First-principles data

crystal & symmetry & system & functional & remark & result & experiment \\
\hline
SnCdSe2 & #123 & in the PbSnSe2 lattice & MGGAC & - & density of states within about 0.2 eV of the Fermi level 0.134 states/eV per atom & - \\
Al4PAsSb2 & Amm2 & - & GGA-PBEsol & doubtful & mean electronic relative permittivity 10.73; long-wavelength refractive index (mean over directions) 3.276 & - \\
Cu8Ru3Ni & #164 & - & PET-OMat-S (machine-learned potential) & - & volume 12.3 Å³ per atom & - \\
Mg2PbSiAs4 & I-4 & - & GGA-PBEsol & - & volume 26.1 Å³ per atom & - \\
InGa2Al3Se3S3 & P31m & - & DFT-LDA & - & volume 23.0 Å³ per atom & - \\
cubic Laves phase Co2Ti & - & +3% biaxial strain parallel to (110), zero out-of-plane strain & GGA-PBEsol & - & lowest optical phonon at the zone centre (negative if imaginary) -46.89 cm⁻¹ & - \\
LN-type TiZnO3 & - & biaxial ε∥ = +1.5%, (0001) plane & GGA-PBEsol & - & lowest optical phonon at the zone centre (negative if imaginary) 116.2 cm⁻¹; mean electronic relative permittivity 6.202; long-wavelength refractive index (mean over directions) 2.490; birefringence (extraordinary less ordinary index) -0.189 & - \\
Mn2N & #58 & - & r2SCAN+rVV10 & - & density of states within about 0.4 eV of the Fermi level 0.458 states/eV per atom; spin polarisation near the Fermi level 4.67 %; largest spin moment on one atom 2.498 μB & Mn2N (ξ-Fe2N type, Pbcn): ordered moment 1.4 μB (for Mn, 230 K, neutron diffraction) \\
ScY2ZnN & #123 & - & r2SCAN meta-GGA & - & resistivity times mean free path, ρλ (along c) 19.37 10⁻¹⁶ Ω m² & - \\
MgGeN2 & P3m1 & -3% uniaxial strain along [0001], other dimensions held & GGA-PBEsol & - & energy relative to the unstrained cell 9.940 meV/atom; uniaxial stress, positive in tension -8.660 GPa & - \\
Mg2CuAgSb2 & P-4m2 & - & r2SCAN meta-GGA & - & volume 21.3 Å³ per atom & - \\
SnGe5 & #156 & - & revTPSS & doubtful: it includes the strain energy of another functional's geometry & formation energy 0.03 eV per atom & - \\
LiScSe2 & #160 & - & HSE06 hybrid DFT & - & theoretical band gap 2.21 eV & - \\
Bi2Se2ICl & #8 & - & r2SCAN+D3(BJ) & - & mean distance from I to its 3 nearest neighbours 3.238 Å; mean distance from Cl to its 3 nearest neighbours 2.941 Å & - \\
SnMnF6 & #148 & - & BLYP & not the ground state & largest spin moment on one atom 4.543 μB & - \\
Ga2Pt3Sr & #191 & - & optB86b-vdW & - & density of states within about 0.2 eV of the Fermi level 0.260 states/eV per atom & - \\